Simulation summary

We ran DFT (PBEsol) on manganese nitride (Mn3N) (P6322, #182) (remark: not the ground state) and found that its magnetization M is 0.62 μ_B/atom.
When MnZn3Te4 (P-42m) (-0.8% biaxial strain in the (110) plane) is calculated with vdW-DF2, the magnetization M is 0.00 μ_B/atom.
We ran DFT (PBEsol) on barium cobalt copper oxide (BaCoCu2O4) (P4/mmm, #123) (using the SrCoCu2O4 cell parameters) and found that its magnetization M is 0.23 μ_B/atom.
When intermetallic TiAgSn (F-43m, #216) (using the ScAgSn cell parameters) is calculated with rev-vdW-DF2, the magnetization M is 0.25 μ_B/atom.